Computed values

* CsPSO6 in P21/m: r2SCAN atomic volume 15 A^3/atom
* KTlI₂ in I4₁/amd, tetragonal: r2SCAN atomic volume 44 A^3/atom
* KNb₃O₄F₂ in Cm, monoclinic, spin polarization neglected: r2SCAN atomic volume 15 A^3/atom
* Na₂BaSi₂N₄ in C2, monoclinic: HSE06 atomic volume 15 A^3/atom